First-principles data

Task: estimate the MACE-MPA-0 (machine-learned potential) result for TiSiO4 (space group I41md).
Answer: volume per atom 9.3 Å³/atom

Task: estimate the DFT (PBEsol) result for Hf2GeAs3 (space group P-4m2).
Answer: volume per atom 18.1 Å³/atom